formula; system; method; remark; result
dissociation of adsorbed Ir(CH2CHCH2)(CO)3 into adsorbed Ir(CH2CCH2)(CO)3 and H on CH2CHCH2-precovered Ir(111) (3.1 CH2CHCH2 per nm²); supercell area of 1.61 nm²; rev-vdW-DF2; "this method missed its lab check on clean surfaces' barriers; the barrier may be far too high, as the path may not begin at the reactant's lowest pose"; "TS energy vs. gas-phase reactant -2.60 eV; ΔETS relative to the clean surface (gas-phase reference for both) 0.87 eV"
reaction MoO2(acac)2* → MoO2(CH3C(O)CC(CH3)O)(acac)* + H* on Mo(110) precovered with 1.1 acac per nm²; 1.75 nm² cell, acac: acetylacetonate; r2SCAN+rVV10//rev-vdW-DF2; "the same calculation in rev-vdW-DF2 missed its lab check on clean surfaces' barriers; the barrier may be far too high, as the path may not begin at the reactant's lowest pose; the search may have missed a lower arrangement of the layer"; TS energy vs. gas-phase reactant -5.93 eV
the reaction Rh(CH2CHCH2)3* → Rh(CH2CHCH2)2(CH2CHCH)* + H* on Rh(211) precovered with 11.2 H per nm²; 1.78 nm² cell; rev-vdW-DF2; "this method missed its lab check on clean surfaces' barriers; any barrier to entering the layer is left out; only an estimate, as no saddle converged"; TS energy vs. gas-phase reactant -2.26 eV
reaction Ru(C2H5)Cp(CO)2* → Ru(C2H5)Cp(CO)* + CO* on Ru(10-15) precovered with 4.1 C2H5 per nm²; supercell area of 1.69 nm²; RPBE//rev-vdW-DF2; any barrier to entering the layer is left out; TS energy vs. gas-phase reactant 1.34 eV